{"formula": "SnTa₃", "sg": "P4/mmm", "case": "neutral Ta monovacancy (site 1 of 2), 32-atom cell", "xc": "DFT-LDA", "density of electronic states g(E) within roughly 0.4 eV on either side of the Fermi level [states/eV per atom]": 0.748}
{"formula": "Pt5SnP", "sg": "P4/mmm", "case": "Ni substituting for Pt (11-fold site), 1 in 20", "xc": "r2SCAN meta-GGA", "density of electronic states g(E) within roughly 0.4 eV on either side of the Fermi level [states/eV per atom]": 0.359}
{"formula": "cubic Laves phase Co₂Zr", "case": "Ta on the Zr site, 1 in 8", "xc": "DFT (PBEsol)", "density of electronic states g(E) within roughly 0.4 eV on either side of the Fermi level [states/eV per atom]": 1.285}
{"formula": "Ag₂Pt₃", "sg": "R3̄m", "case": "neutral Pt monovacancy (next to 6 Ag and 6 Pt), 35-atom cell", "xc": "BEEF-vdW", "density of electronic states g(E) within roughly 0.4 eV on either side of the Fermi level [states/eV per atom]": 0.835}